Within rev-vdW-DF2, the transition state for diffusion of C into the Rh(100) surface (1.7 C atoms/nm², between its most stable site on the surface and that up to 2.15 Å deep) is found to have a height of the carbon atom over the uppermost atoms of the pristine surface of -0.75 angstrom, a C–Rh nearest-neighbour distance of 1.81 angstrom and a net Bader charge of C of -0.38 e.